First-principles data

Within r2SCAN+rVV10, the band of the Hf-O stretch of OH bonded to Hf (mixed with the torsion of OH bonded to Hf; one mode per cell) at the reacting site before the step O-H* + AlEt3 → O-AlEt2* + C2H6 on hydroxylated m-HfO2(-111) with 2.3 terminal and 2.3 bridging OH groups per nm² (in-plane cell area of 1.3 nm²) (remark: such values missed their lab check in r2SCAN+rVV10) is found to have a harmonic wavenumber of 539 cm-1. Zr on Si's site next to Zr on Si's site in alpha-quartz SiO2 (space group P3221) (net spin 1 μB at charge +1 and 0 μB at charge 0) was studied in DD-r2SCAN (remark: it has rearranged away from the named sites; the pair isn't bound at some charges; such values missed their lab check), where its relaxation energy (charge +1, from the geometry of charge 0) equals 2.26 eV and its relaxation energy (charge 0, from the geometry of charge +1) equals 2.40 eV. Within r2SCAN on r2SCAN+rVV10 geometries, a surface Si atom (bonded to 3 Si, and to C of the adsorbate; 0.1 Å above the adsorbate-free surface's top heavy atom) beside reacted CO (inserted into a surface Si-Si bond) on unpassivated Si(111) surface in the 2×2 adatom–rest-atom structure (at a coverage of 0.65/nm²) (remark: the real surface's full reconstruction is left out; other products may be lower) is found to have a Bader charge of Si (ground state) of 0.54 e and a Bader charge of Si (with the core hole, counting its charge) of -0.42 e. Within r2SCAN+rVV10 on rev-vdW-DF2 geometries, an ordered monolayer of the sulfonic acid C18H38O3S (R-SO3H → RSO3* + H*, R = octadecyl, H* on a surface anion) on bare α-Al2O3(1-102) (2.74 molecules per nm², 2 per cell) (remark: not checked against measurements) is found to have a reaction energy per molecule (from the uncoated surface and the gas, negative if favourable) of -4.98 eV.